Computed values

Within HISS, interstitial C near the interface of SiO2 on 4H-SiC(1-100) (1.0 Å into the amorphous SiO2 from interface 1, bonded to 1 C + 1 O at charge +2, bonded to 1 O at charge -2) (remark: one site in one model; includes a wider rearrangement of the stack; its rebonding leaves an atom further out short of a bond; the same calculation in HSE06 missed its lab check) is found to have an effective Hubbard correlation energy U of the defect at charge +1 of 2.04 eV, an effective Hubbard correlation energy U of the defect at charge 0 of 1.11 eV and an effective Hubbard correlation energy U of the defect at charge -1 of 0.88 eV.
Within HISS, N replacing O near the interface of SiO2 on the polar GaN surfaces (1.3 Å into the amorphous SiO2 from interface 1, the Ga face, (0001), of GaN against SiO2, at a site bonded to 1 Ga + 1 Si) (remark: one site in one model; the same calculation in HSE06 missed its lab check) is found to have an effective Hubbard correlation energy U of the defect at charge 0 of 1.26 eV.
N on O's site near the interface of amorphous Al2O3 on amorphous InGa3Zn2O8 (0.2 Å into the amorphous InGa3Zn2O8 from interface 1, at a site bonded to 1 Al + 1 Ga + 1 Zn) was studied in DFT-r2SCAN (remark: one site in one model; not converged with the cell's size; the same calculation in HSE06 missed its lab check), where its effective Hubbard correlation energy U of the defect at charge 0 equals 0.70 eV.
Within DFT-HSE06, interstitial O near the orthorhombic HfO2(100)/amorphous SiO2 interface (0.1 Å into the orthorhombic HfO2 from interface 1, bonded to 1 Hf + 1 O at charge +1, bonded to 1 Hf + 1 Si at charge -2) (remark: one site in one model; this method missed its lab check) is found to have an effective Hubbard correlation energy U of the defect at charge 0 of 1.06 eV and an effective Hubbard correlation energy U of the defect at charge -1 of -1.27 eV.
Within DFT-HSE06, an O vacancy near the interface of Hf0.5Zr0.5O2/SiO2 on Si(001) (1.0 Å into the amorphous SiO2 from interface 4, the lower (001) face of Si against SiO2, at a site bonded to 2 Si) (remark: one site in one model; not converged with the cell's size; this method missed its lab check) is found to have an effective Hubbard correlation energy U of the defect at charge +1 of -1.68 eV.
an O vacancy near the interface of SiO2 on relaxed Si0.25Ge0.75(001) (1.5 Å into the amorphous SiO2 from interface 1, at a site bonded to 2 Si) was studied in DFT-r2SCAN (remark: one site in one model; not converged with the cell's size; the same calculation in HSE06 missed its lab check), where its effective Hubbard correlation energy U of the defect at charge +1 equals -1.49 eV.
Within HISS, a missing W atom near the interface between an amorphous HfO2 overlayer and monolayer WSe2 (3.2 Å into the monolayer WSe2 from interface 1, at a site bonded to 6 Se) (remark: one site in one model; the carrier is trapped on other atoms nearby; not converged with the cell's size; the same calculation in HSE06 missed its lab check) is found to have an effective Hubbard correlation energy U of the defect at charge -2 of 0.39 eV.
V_Ga near the interface of Al2O3 on Ga-terminated GaAs(001) (0.8 Å into the GaAs from interface 1, the upper cation-terminated (001) face of GaAs against Al2O3, at a site bonded to 2 As + 2 O) was studied in DFT-r2SCAN (remark: one site in one model; includes a wider rearrangement of the stack; not converged with the cell's size; the same calculation in HSE06 missed its lab check), where its effective Hubbard correlation energy U of the defect at charge 0 equals -0.72 eV.
Within r2SCAN+rVV10, interstitial hydrogen close to the interface of a-SiO2 on 1L MoS2 (0.4 Å into the monolayer MoS2 from interface 1, bonded to 1 O at charge +1, bonded to 1 S at charge -1) (remark: one site in one model; includes a wider rearrangement of the stack; its depth differs with its charge; the same calculation in HSE06 missed its lab check) is found to have an effective Hubbard correlation energy U of the defect at charge 0 of 0.12 eV.
Within HISS, O_i point defect near the interface of a-HfO2 on a-In2O3 (2.9 Å into the amorphous In2O3 from interface 2, bonded to 1 Hf + 2 In at charge +1, bonded to 4 In at charge -2) (remark: one site in one model; the defect moves or rebonds away from this site; a charge may be bound only by the small cell; its depth differs with its charge; the same calculation in HSE06 missed its lab check) is found to have an effective Hubbard correlation energy U of the defect at charge 0 of 1.89 eV.
interstitial H near the interface of HfO2 on GaN(0001) (2.4 Å into the GaN from interface 2, the N face, (000-1), of GaN against HfO2, bonded to 1 N at charge +1, bonded to 3 Ga at charge -1) was studied in DFT-r2SCAN (remark: one site in one model; its depth differs with its charge; the same calculation in HSE06 missed its lab check), where its effective Hubbard correlation energy U of the defect at charge 0 equals -3.85 eV.
Within TASK, interstitial H near the Si(111)/Si3N4 interface (3.1 Å into the amorphous Si3N4 from interface 2, bonded to 2 Si at charge +1, bonded to 1 Si at charge -1) (remark: one site in one model; includes a wider rearrangement of the stack; the H stays a proton, with its electrons on the stack's own atoms; not converged with the cell's size; its depth differs with its charge; the same calculation in HSE06 missed its lab check) is found to have an effective Hubbard correlation energy U of the defect at charge 0 of -1.29 eV.
Within DD-PBE0, self-trapped holes (a peroxide at charge +2) in amorphous InGaZnO4 of low density (5.53 g/cm³) (on atoms within a few Å of an O site at the top of the valence band, originally bonded to Ga at 1.95 Å, Zn at 1.97 Å, Zn at 2.04 Å, Zn at 2.08 Å) (remark: a learned potential made the glass; not checked against measurements, and a related check on crystals missed; a single hole may be bound too weakly; one site in one model; includes a lasting rearrangement of the glass; a lower form of another sort isn't counted) is found to have an effective U of the defect of -1.73 eV.
an Al-vacancy defect near the interface of pseudomorphically strained Al0.5Ga0.5N on GaN(0001) (3.5 Å into the Al0.5Ga0.5N from interface 2, the N face, (000-1), of GaN against Al0.5Ga0.5N, at a site bonded to 4 N) was studied in HISS (remark: one site in one model; the defect moves or rebonds away from this site; a broken-symmetry spin state; the same calculation in HSE06 missed its lab check), where its effective Hubbard correlation energy U of the defect at charge +1 equals 0.96 eV.
Within DFT-HSE06, interstitial H near the interface of amorphous Al2O3 on amorphous Si3N4 (4.6 Å into the amorphous Al2O3 from interface 1, bonded to 1 O at charge +1, bonded to 1 Al at charge -1) (remark: one site in one model; the H stays a proton, with its electrons on the stack's own atoms; its depth differs with its charge; this method missed its lab check) is found to have an effective Hubbard correlation energy U of the defect at charge 0 of -2.99 eV.
Within DFT-HSE06, interstitial O near the Ge(001)/HfO2 interface (1.1 Å into the Ge from interface 1, the upper (001) face of Ge against HfO2, bonded to 2 Ge at charge +2, bonded to 1 Ge + 1 Hf at charge -2) (remark: one site in one model; includes a wider rearrangement of the stack; not converged with the cell's size; this method missed its lab check) is found to have an effective Hubbard correlation energy U of the defect at charge +1 of -0.77 eV.
Within TASK, O_i point defect near the interface of a-Al2O3 on a-SiO2 (0.9 Å into the amorphous Al2O3 from interface 2, bonded to 4 Al at charge +2, bonded to 4 Al at charge -2) (remark: one site in one model; the defect moves or rebonds away from this site; a charge may be bound only by the small cell; the same calculation in HSE06 missed its lab check) is found to have an effective Hubbard correlation energy U of the defect at charge -1 of -0.14 eV.
Within TASK, O_i point defect near the interface of a-HfO2 on a-InGa3Zn2O8 (3.4 Å into the amorphous HfO2 from interface 2, bonded to 2 Hf + 1 O at charge +2, bonded to 3 Hf at charge -2) (remark: one site in one model; includes a wider rearrangement of the stack; not converged with the cell's size; the same calculation in HSE06 missed its lab check) is found to have an effective Hubbard correlation energy U of the defect at charge +1 of 1.03 eV.
H_i point defect near the interface of a-La2O3 on a-SiO2 (4.2 Å into the amorphous SiO2 from interface 1, bonded to 1 O at charge +1, bonded to 1 Si at charge -1) was studied in HISS (remark: one site in one model; not converged with the cell's size; its depth differs with its charge; the same calculation in HSE06 missed its lab check), where its effective Hubbard correlation energy U of the defect at charge 0 equals -2.34 eV.
Within DFT-r2SCAN, Ge at an interstitial site near the interface between HfO2/SiO2 and strained Si0.75Ge0.25(001) (in-plane lattice parameter of Si) (0.9 Å into the Si0.75Ge0.25 from interface 4, the lower (001) face of Si0.75Ge0.25 against SiO2, bonded to 3 O at charge +2, bonded to 2 Si at charge -1) (remark: one site in one model; the same calculation in HSE06 missed its lab check) is found to have an effective Hubbard correlation energy U of the defect at charge 0 of 2.14 eV and an effective Hubbard correlation energy U of the defect at charge -1 of 1.00 eV.
Within DFT-HSE06, O_i point defect near the interface of a-ZrO2 on a-Al2O3 (1.5 Å into the amorphous Al2O3 from interface 1, bonded to 1 Al + 3 Zr at charge +2, bonded to 3 Al + 1 Zr at charge -2) (remark: one site in one model; the defect moves or rebonds away from this site; not converged with the cell's size; its depth differs with its charge; this method missed its lab check) is found to have an effective Hubbard correlation energy U of the defect at charge 0 of 1.85 eV.
N-doped amorphous In-Ga-O (one N_O, In:Ga = 1:5) (at an O site originally bonded to Ga at 1.86 Å, Ga at 1.89 Å, In at 2.08 Å) was studied in DFT-r2SCAN (remark: a learned potential made the glass; not checked against measurements, and a related check on crystals missed; a single hole may be bound too weakly; one site in one model; includes a lasting rearrangement of the glass), where its effective U of the defect equals 1.12 eV.
N replacing O near the interface of an amorphous Al2O3 layer on amorphous InGaZnO4 (1.4 Å into the amorphous Al2O3 from interface 2, at a site bonded to 3 Al) was studied in TASK (remark: one site in one model; includes a wider rearrangement of the stack; not converged with the cell's size; an unsure charge correction; the same calculation in HSE06 missed its lab check), where its effective Hubbard correlation energy U of the defect at charge +4 equals 1.68 eV and its effective Hubbard correlation energy U of the defect at charge +3 equals -1.14 eV.
Within DFT-r2SCAN, N on O's site near the interface of amorphous Al2O3 on amorphous InGaZn4O7 (6.4 Å into the amorphous InGaZn4O7 from interface 1, at a site bonded to 1 Ga + 1 In + 2 Zn) (remark: one site in one model; includes a wider rearrangement of the stack; not converged with the cell's size; the same calculation in HSE06 missed its lab check) is found to have an effective Hubbard correlation energy U of the defect at charge +3 of 0.44 eV and an effective Hubbard correlation energy U of the defect at charge +2 of 0.17 eV.
Within DFT-r2SCAN, a Si vacancy near the interface of HfO2 on Si(001) (3.0 Å into the Si from interface 2, the lower (001) face of Si against HfO2, at a site bonded to 4 Si) (remark: one site in one model; a broken-symmetry spin state; the same calculation in HSE06 missed its lab check) is found to have an effective Hubbard correlation energy U of the defect at charge -1 of 0.48 eV.
interstitial Si near the interface of Si4O5N2 on Si(001) (1.6 Å into the Si from interface 1, bonded to 1 N + 1 O + 1 Si at charge +2, bonded to 2 Si at charge -1) was studied in TASK (remark: one site in one model; the defect moves or rebonds away from this site; its depth differs with its charge; the same calculation in HSE06 missed its lab check), where its effective Hubbard correlation energy U of the defect at charge +1 equals -1.29 eV and its effective Hubbard correlation energy U of the defect at charge 0 equals 3.07 eV.
Within HISS, C_i near the Al2O3/4H-SiC(0001) interface (4.4 Å into the 4H-SiC from interface 1, the Si face, (0001), of 4H-SiC against Al2O3, bonded to 1 C + 2 Si at charge +2, bonded to 1 C + 3 Si at charge -2) (remark: one site in one model; the same calculation in HSE06 missed its lab check) is found to have an effective Hubbard correlation energy U of the defect at charge +1 of 0.72 eV, an effective Hubbard correlation energy U of the defect at charge 0 of 0.90 eV and an effective Hubbard correlation energy U of the defect at charge -1 of 0.52 eV.
interstitial chlorine near the interface of SiO2 on Si3N4 (2.5 Å into the amorphous SiO2 from interface 2, bonded to 1 N at charge +1, bonded to 1 Si at charge -1) was studied in DFT-HSE06 (remark: one site in one model; its depth differs with its charge; this method missed its lab check), where its effective Hubbard correlation energy U of the defect at charge 0 equals 0.85 eV.
Within DFT-HSE06, interstitial-type H defect near the interface of a monoclinic ZrO2(001) layer on non-crystalline SiO2 (6.8 Å into the amorphous SiO2 from interface 2, bonded to 1 O at charge +1, bonded to 1 Si at charge -1) (remark: one site in one model; its depth differs with its charge; this method missed its lab check) is found to have an effective Hubbard correlation energy U of the defect at charge 0 of -1.24 eV.
Zn_i at the a-SiO2/a-InGaZnO4 interface (model no. 2) (0.7 Å into the amorphous SiO2 from interface 1, bonded to 4 O at charge +2, bonded to 4 O at charge 0) was studied in HISS (remark: one site in one model; includes a wider rearrangement of the stack; the same calculation in HSE06 missed its lab check), where its effective Hubbard correlation energy U of the defect at charge +1 equals -1.46 eV.
Within TASK, interstitial H near the interface of SiO2 on Si0.5Ge0.5(001) strained to Si (0.4 Å into the amorphous SiO2 from interface 2, bonded to 1 Si at charge +1, bonded to 1 Si at charge -1) (remark: one site in one model; includes a wider rearrangement of the stack; its rebonding leaves an atom further out short of a bond; its depth differs with its charge; the same calculation in HSE06 missed its lab check) is found to have an effective Hubbard correlation energy U of the defect at charge 0 of 0.28 eV.
Within TASK, a Ga vacancy near the interface of Al2O3 on In0.5Ga0.5As(001) with As surface termination (5.4 Å into the In0.5Ga0.5As from interface 1, the upper As-terminated (001) face of In0.5Ga0.5As against Al2O3, at a site bonded to 4 As) (remark: one site in one model; not converged with the cell's size; the same calculation in HSE06 missed its lab check) is found to have an effective Hubbard correlation energy U of the defect at charge -2 of 0.17 eV.